DFT results

Formula & Symmetry & Case & Theory & Mean density of states in a window of roughly ±0.4 eV centred on E$_F$ [states/eV per atom] \\
\hline
RhBi$_4$ & C2/m, monoclinic & neutral Bi vacancy (VBi), 30-atom host supercell & HSE06 & 0.452 \\
anti-ThCr2Si2-type La2BiO2 & - & Al substituting for Bi, 1 in 5 & HSE06 & 0.277 \\
Sc$_4$Ga$_3$Ge & Pmm2, orthorhombic & neutral Sc-on-Ga antisite defect (ScGa) (site 1 of 3), 32-atom host supercell & r²SCAN & 0.676 \\
Pd3Au2Al & Cmmm & Zn substituting for Pd (13-fold site), 16.7% Zn & PBEsol & 0.298 \\